First-principles data

We ran B3LYP-D4/C-PCM on the first transition state in the aqueous oxidation of the Ge-Se bond of GeH2(OH)-SeGeH3 (a cluster model of GeSe) by H2O2 (3 further explicit waters, etchant at 1 mol/L, multistep oxidation; at this point: Se-O forms, O-O breaks and 2 H transfers) and found that its Ge–Se distance to the leaving group is 2.414 Å and its absolute value of the imaginary frequency is 452 1/cm.